formula; space group; case; functional; result
NbGeAs; P4/nmm, no. 129; -; vdW-DF3-opt1; density of states within about 0.2 eV of the Fermi level 0.320 states/eV per atom
Mg2HgSe2Te; Cm, no. 8; -; DFT-r2SCAN; bulk modulus 45 GPa
C6H8N8O8; C2/m, no. 12; at 4.5 gigapascals; DD-PBE0; theoretical smallest direct gap 2.542 eV
SnCl3Br; Pmn2_1, no. 31; at 2 gigapascals; HSE06+D3; mean electron mass 0.65 electron masses
NiPtAl2; P4/mmm; +4.5% shear strain between [100] and [001]; vdW-DF2; "density of states within about 0.2 eV of the Fermi level 0.429 states/eV per atom; mean Fermi velocity 6.662 10⁵ m/s; energy relative to the unstrained cell 6.228 meV/atom; shear stress 3.122 GPa"
Ti4RuAlC2; P-6m2, no. 187; -; PET-OMat-S (machine-learned potential); energy of formation -0.66 eV per atom
Mo5Rh3Ni2; Cm, no. 8; at 10 gigapascals; r2SCAN+rVV10; volume 13.4 Å³ per atom
ordered Zr0.8Ti0.2N; C2/m, no. 12; -; DFT-PBEsol; density of states within about 0.2 eV of the Fermi level 0.381 states/eV per atom
HfZr2Pt2NiAl3; Amm2, no. 38; -; HSE12s; theoretical band gap 0.00 eV
MgHg2STe2; Cm; at 1.5 GPa; RS-DDH; theoretical band gap 0.85 eV
Cu2NbVO6; R3, no. 146; uniaxial [0001] strain of -4.5%, laterally clamped; rev-vdW-DF2; theoretical smallest direct gap 0.790 eV
SrLaN; P4/nmm; -; DFT-r2SCAN; energy of formation -0.88 eV per atom